Calculated properties

SnMo3Se3Te5 (P3m1) was studied in HSEsol, where its calculated electronic band gap equals 0.00 eV. Cu5Ru3Ta8 (P4mm, #99) was studied in HSE06, where its average volume per atom equals 15.3 Å3/atom. RhBa3C3N3 (P63/m, #176) (-0.8% axial strain in the [11-20] direction) was studied in PBEsol, where its effective mass of electrons equals 0.74 m₀. Within PBEsol, AlInZnSeTe3 (P1, #1) (remark: doubtful) is found to have an effective mass of electrons of 0.13 m₀. rutile niobium(IV) oxide was studied in HSE06, where its density of states N(E) averaged over approximately E_F ± 0.2 eV equals 0.316 states/eV per atom, its Voigt–Reuss–Hill shear modulus equals 119.1 GPa, its polycrystalline Young's modulus (Hill) equals 311.5 GPa, its relative energy vs. the I41/a polymorph equals 76.73 meV/atom, its VRH Poisson's ratio equals 0.308 and its polycrystalline longitudinal sound velocity equals 8.485 km s⁻¹. As measured, NbO2 (tetragonal, I41/a) has a shear modulus of 97.7 GPa (298 K, Hill average from single-crystal constants, ultrasonic pulse), a Poisson's ratio of 0.318 (298 K, Hill average from single-crystal constants, ultrasonic pulse) and a longitudinal speed of sound of 7.877 km/s (298 K, Hill average from single-crystal constants, ultrasonic pulse). Within BEEF-vdW, PdZn3Au10W2 (Amm2, #38) (biaxial ε_∥ = -1.5%, (001) plane) is found to have a density of states N(E) averaged over approximately E_F ± 0.4 eV of 0.504 states/eV per atom. Hf3ZrSe3Te5 (P3m1) (at 3 GPa) was studied in HSE06+D3(BJ), where its average volume per atom equals 24.6 Å3/atom. Al2SSeTe (P1, #1) (52% unlike-species pairs, P1 ordering) was studied in PET-OMat-S (machine-learned potential), where its energy relative to the ordered Cm structure equals -11.17 meV/atom. Ge2SnSeTe2 (Immm, #71) was studied in PET-OMat-S (machine-learned potential), where its Voigt–Reuss–Hill shear modulus equals 20.89 GPa, its polycrystalline Young's modulus (Hill) equals 54.28 GPa, its VRH Poisson's ratio equals 0.299, its polycrystalline longitudinal sound velocity equals 3.471 km s⁻¹, its v_t (polycrystal) equals 1.858 km s⁻¹ and its θ_D from the mean sound velocity equals 205.0 K. Zr2Hf2Se7Te (Pm, #6) was studied in MACE-MPA-0+D3(BJ) (machine-learned potential), where its formation energy equals -1.30 eV atom⁻¹. yttrium triiodide (P63/m, #176) was studied in PBEsol+U, where its calculated electronic band gap equals 2.05 eV. Li4CaSr5 (P4/mmm, #123) was studied in vdW-DF-cx, where its density of states N(E) averaged over approximately E_F ± 0.2 eV equals 0.864 states/eV per atom. Within r2SCAN, Pt8Zr (I4/mmm) (on the lattice of Pt8Al) is found to have a density of states N(E) averaged over approximately E_F ± 0.2 eV of 0.836 states/eV per atom. HfMo2S8 (P-3m1) was studied in HSE06+D3, where its mass per unit volume equals 3.615 g/cm3, its nearest-neighbor distance averaged over all atoms equals 2.182 Å, its unit-cell edge length a equals 7.137 Å and its first-shell ⟨d⟩ at the S site equals 2.169 Å. Cu2MgCaSb2 (P-3m1, #164) was studied in LDA, where its average volume per atom equals 19.7 Å3/atom. Within PBEsol, La2WO6 (Pmn21) (-1.5% biaxial strain in the (001) plane) is found to have an E(ε) − E(0) of 4.407 meV/atom and an average of the two in-plane principal stresses (tension taken as positive) of -3.199 GPa. hafnium diantimonide (Pnma, #62) was studied in LAK, where its density of states N(E) averaged over approximately E_F ± 0.4 eV equals 0.205 states/eV per atom. Within r2SCAN, SnCa2Ba4GeTe8 (C2/m, #12) (remark: doubtful) is found to have a hole conductivity effective mass (directional harmonic mean) of 0.695 m₀. Within HSE06, GaNaTe2 (Cccm, #66) is found to have a mass per unit volume of 4.488 g/cm3, a nearest-neighbor distance averaged over all atoms of 2.784 Å, a unit-cell edge length a of 5.075 Å, a cell parameter along the b axis of 14.56 Å, a unit-cell edge length c of 6.968 Å and an avg. NN distance at the Na site (12 neighbors) of 3.854 Å. Within HSE06, Bi3Ca7O2 (I4/mmm, #139) is found to have an average volume per atom of 25.5 Å3/atom. Within AM05, KAuCdTe2 (P2/c) is found to have a hole conductivity effective mass (directional harmonic mean) of 0.594 m₀. LaYO3 (R-3) (at 3 GPa) was studied in PBEsol, where its average volume per atom equals 15.3 Å3/atom. Within PBEsol, AuCeGe (P63mc, #186) (remark: doubtful: the average over energy may be far from the value at the Fermi level itself, and can even change the other way) is found to have a density of states N(E) averaged over approximately E_F ± 0.2 eV of 2.691 states/eV per atom. Within PBEsol, PtFeMnTi (Pmmm, #47) is found to have a bulk modulus B_0 of 178 GPa.